DFT results

a-As₄₂Ag₂₃Se₃₅
functional: r2SCAN+rVV10
remark: a learned potential made the glass
gravimetric density: 5.814 g/cc
Young's modulus (Y): 32.5 GPa
mean coordination: 3.79
avg. bond length: 2.603 angstrom
formation energy E_f: 0.000839 eV atom⁻¹

amorphous 80.4SiO₂-16.5GeO₂-3.1Al₂O₃ (mol%)
functional: r2SCAN+rVV10
remark: a learned potential made the glass
gravimetric density: 2.534 g/cc
Young's modulus (Y): 63.0 GPa
average cation coordination number: 4.01
avg. bond length: 1.648 angstrom
formation energy E_f: -2.75 eV atom⁻¹

amorphous Hf54Zr26Al15La5 oxide
functional: r2SCAN+rVV10
remark: a learned potential made the glass
gravimetric density: 7.458 g/cc
Young's modulus (Y): 144 GPa
average cation coordination number: 6.17
avg. bond length: 2.101 angstrom
formation energy E_f: -3.64 eV atom⁻¹

a-Sb₃₃In₁₉Te₄₈
functional: r2SCAN+rVV10
remark: a learned potential made the glass
gravimetric density: 5.947 g/cc
Young's modulus (Y): 25.9 GPa
mean coordination: 3.04
avg. bond length: 2.895 angstrom
formation energy E_f: -0.106 eV atom⁻¹

a-La₀.₆₈Hf₀.₃₂O₁.₁₄₆N₀.₃₄₂
functional: r2SCAN with HSE06's shift
remark: a learned potential made the glass
theoretical optical band gap (Tauc): 3.50 eV
refractive index n at λ = 633 nm: 2.232

amorphous 39.1La₂O₃-49.6HfO₂-11.3Nb₂O₅ (mol%)
functional: r2SCAN+rVV10
remark: a learned potential made the glass
gravimetric density: 6.923 g/cc
Young's modulus (Y): 92.5 GPa
average cation coordination number: 6.52
avg. bond length: 2.302 angstrom
formation energy E_f: -3.63 eV atom⁻¹

a-Sb₂₄As₂₂Ge₁₇S₃₇
functional: r2SCAN+rVV10
remark: a learned potential made the glass
gravimetric density: 4.311 g/cc
Young's modulus (Y): 27.1 GPa
mean coordination: 2.82
avg. bond length: 2.481 angstrom
formation energy E_f: -0.0860 eV atom⁻¹

amorphous Ge21Sb20Te59
functional: r2SCAN+rVV10
remark: a learned potential made the glass
gravimetric density: 5.654 g/cc
Young's modulus (Y): 21.0 GPa
mean coordination: 2.73
avg. bond length: 2.807 angstrom
formation energy E_f: 0.0348 eV atom⁻¹